First-principles data

[r2SCAN molecular dynamics] initially bare GaAs(110), then modified (added Cl: 3.0 per nm²), recoil ejection of As from the surface, kick along the outward normal to the As atom, which has 2 As-Ga and 1 As-As bonds to the surface and lies 0.50 Å below the highest atom, 1.35 nm² cell at 0 K, one trajectory after a recoil of 6.337 eV: greatest force pulling the As back = 3.80 eV/Å, rise of the As at the greatest force = 1.01 Å, angle of its flight from the normal (as the As comes clear) = 23 degrees, kinetic energy of its lateral motion (as the As comes clear) = 0.10 eV, kinetic energy of the slab (as the As comes clear) = 1.32 eV, largest displacement in the slab (as the As comes clear) = 0.92 Å